formula; space group; system; theory; computed bandgap [eV]
WMo2Ru3; P-6m2; (11-20) surface, 4.1 Å film; HSE; 0.00
Ti2Co2Cu; P4/mbm, tetragonal; (100) face, slab thickness = 6.7 Å; HSE; 0.00
Cs2MgSnS4; I-42m, tetragonal; -; HSE; 3.57
Ir2PtAl2Co; I4/mmm, tetragonal; -; PBEsol+DMFT; 0.00